Calculated properties

formula & system & functional & remark & nearest-neighbour distance from the molecule's F to surface Hf [Å] & nearest-neighbour distance from the molecule's Mo to surface O [Å] & percentage elongation of the most stretched Mo-F bond of the adsorbate [%] & Q$_{Bader}$(adsorbate) [e] \\
\hline
hydroxylated monoclinic HfO2(-111), with 2.3 terminal OH and 2.3 bridging OH per nm² & MoF6 adsorbed, 1.31 nm² cell & r2SCAN+rVV10 & includes a rearrangement of the surface; the adsorbed molecule has a nearly broken bond; the reference surface relaxed to a lower form & 2.08 & 1.95 & 20 & -0.60 \\